Calculated properties

compound & case & theory & remark & calculated host bandgap before doping [eV] \\
\hline
BP:Mg (F-43m, N_Mg = 6.7×10²⁰ cm⁻³, 1.56% of B sites) & without spin-orbit coupling, periodic arrangement of neutral dopant atoms, undoped bulk r2SCAN cell dimensions & HSE06 on r²SCAN geometries & not checked against measurements & 1.963 \\
heavily Bi-doped diamond (Fd-3m, doping concentration 5.5 × 10²¹ cm⁻³, 3.12% of C lattice sites) & without spin-orbit coupling, periodic arrangement of neutral dopant atoms, undoped bulk r2SCAN cell dimensions & TASK on r²SCAN geometries & not checked against measurements & 4.302 \\
cubic SrTiO3 (Pm-3m) with a 6.25% Hf fraction on the Ti sublattice (1.0×10²¹ cm⁻³) & without spin-orbit coupling, periodic arrangement of neutral dopant atoms, undoped bulk r2SCAN cell dimensions & HSE06 on r²SCAN geometries & not checked against measurements & 3.306 \\
SiGe:Cd (F-43m, N_Cd = 3.7×10²⁰ cm⁻³, 1.56% of Ge sites) & ordered-alloy model without spin-orbit coupling, periodic arrangement of neutral dopant atoms, undoped bulk r2SCAN cell dimensions & r2SCAN & not checked against measurements & 0.774 \\
GaN (P63mc) with Ti on 6.25% of the Ga sites (2.7×10²¹ cm⁻³) & periodic array of neutral dopants, at the undoped r2SCAN lattice, site symmetry m, no spin-orbit coupling & HSE06 on r²SCAN geometries & not checked against measurements & 3.199 \\
InAlP2:Mg (P-4m2, [Mg] = 6.8×10²⁰ cm⁻³, 6.25% of Al sites) & ordered-alloy model without spin-orbit coupling, periodic arrangement of neutral dopant atoms, undoped bulk r2SCAN cell dimensions & r2SCAN & not checked against measurements & 1.919 \\
P6_3mc InN with a substitutional Te_N concentration of 8.9×10²⁰ cm⁻³ (2.78% of N sites) & without spin-orbit coupling, periodic arrangement of neutral dopant atoms, undoped bulk r2SCAN cell dimensions & r2SCAN & not checked against measurements & 0.069 \\